Simulation summary

PBEsol ΔSCF on r2SCAN+rVV10 geometries gives a surface Pt atom (bonded to 9 Pt, and to Si of the adsorbate; 0.2 Å above the adsorbate-free surface's top heavy atom) beside the adsorbed product of the step SiHMe3 → SiMe3* + H* on bare Pt(111) slab (coverage 0.94 per nm²) (remark: its lab check passed, but had no case like this; the program warned about the relaxation's electronic state; the product may have lower forms) a BE(Pt 4f7/2) relative to the Fermi edge with single-line experimental calibration of 71.27 eV and a Pt 4f7/2 BE shift from the substrate signal of 0.21 eV.